{"formula": "CuIn4AlSe8", "sg": "P-42m", "xc": "TASK", "remark": "doubtful", "hole mass (harmonic mean over directions) [m_e]": 2.113}
{"formula": "orthorhombic gallium aluminum arsenide GaAl2As3", "sg": "#31", "xc": "DFT (PBEsol)", "hole mass (harmonic mean over directions) [m_e]": 0.183, "shear modulus (Hill average) [GPa]": 40.78, "Young's modulus (Hill average) [GPa]": 102.8, "Poisson's ratio (Hill average)": 0.260, "Vickers hardness (empirical estimate) [GPa]": 6.157}